Computed values

Formula  Functional  Remark  Result
Ge_Sn point defect in suspended monolayer 1T-SnSe₂  r2SCAN+rVV10  a further charge may be stable  lowest-energy charge state for a mid-gap Fermi level 0.00 e
interstitial palladium within the layer of free-standing single-layer 2H-MoS₂  dielectric-dependent range-separated hybrid r2SCAN  a further charge may be stable  lowest-energy charge state for a mid-gap Fermi level 0.00 e; highest thermodynamically stable charge state 2 e; lowest stable charge state -1 e
adjacent V_Mo–H_ad pair in a free-standing 2H-MoSe₂ monolayer  r2SCAN+rVV10  -  lowest-energy charge state for a mid-gap Fermi level 0.00 e
isolated Al adatom on an unsupported 1T-PtSe₂ monolayer  dielectric-dependent range-separated hybrid r2SCAN  -  lowest-energy charge state for a mid-gap Fermi level 0.00 e; highest thermodynamically stable charge state 1 e; lowest stable charge state -1 e
hydrogen atom replacing selenium in a free-standing InSe monolayer  hybrid DFT (HSE06)  -  lowest-energy charge state for a mid-gap Fermi level 1 e; highest thermodynamically stable charge state 1 e; lowest stable charge state -1 e
Mo adatom on free-standing monolayer 2H-WS₂  hybrid DFT (HSE06)  -  lowest-energy charge state for a mid-gap Fermi level 1 e; highest thermodynamically stable charge state 1 e; lowest stable charge state 0.00 e
F_Se substitution with a neighbouring V_Se on the far side of free-standing 1L 2H-WSe₂  hybrid DFT (HSE06)  -  lowest-energy charge state for a mid-gap Fermi level 0.00 e; highest thermodynamically stable charge state 1 e; lowest stable charge state -1 e
Te-substitutional Co in freestanding ML 2H-MoTe₂  r2SCAN+rVV10  -  lowest-energy charge state for a mid-gap Fermi level 0.00 e
isolated H adatom on an unsupported 1T-ZrS₂ monolayer  rev-vdW-DF2  -  lowest-energy charge state for a mid-gap Fermi level 1 e
Ge on Se's site in free-standing monolayer GeSe (puckered)  rev-vdW-DF2  -  lowest-energy charge state for a mid-gap Fermi level 0.00 e
substitutional point defect Sn_N in an unsupported h-BN monolayer  r2SCAN+rVV10  -  lowest-energy charge state for a mid-gap Fermi level 0.00 e
(OH)_S in free-standing monolayer GaS  rev-vdW-DF2  -  lowest-energy charge state for a mid-gap Fermi level 1 e
isolated Pd adatom on an unsupported 1T-HfS₂ monolayer  r2SCAN+rVV10  -  lowest-energy charge state for a mid-gap Fermi level 0.00 e
substitutional Te on the Se site in a freestanding pentagonal PdSe₂ monolayer  r2SCAN+rVV10  -  lowest-energy charge state for a mid-gap Fermi level 0.00 e
N replacing one P atom in isolated phosphorene  dielectric-dependent range-separated hybrid r2SCAN  -  lowest-energy charge state for a mid-gap Fermi level 0.00 e; only stable charge state q 0.00 e